Calculated properties

Within hybrid DFT (HSE06), a Li substitutional on Ni in perovskite LaNiO3 in R-3c, No. 167 (1/8 substitution) is found to have a substitution energy of -5.20 eV. A neutral N interstitial in tetragonal LaY2Pd9 in P4/mmm, No. 123 (24-atom supercell, referenced to the pure elements) was studied in vdW-DF3-opt1 (remark: doubtful: it includes the strain energy of another functional's geometry), where its defect formation energy equals 1.22 eV. The (110) facet of tetragonal Ti3FeRh2 in P4/mmm, No. 123 (6.2 Å thick film) was studied in rMS-RPBEl, where its work function equals 4.26 eV. Within DFT (r2SCAN), Y substituting for Ta in Ta2O5 in Cmmm (1 in 8) is found to have a calculated widest gap near the Fermi level of 2.527 eV and a calculated gap between filled and empty levels of 0.000 eV. In experiments on undoped Ta2O5 (phase not stated), the band gap is 4.2 eV (300 K).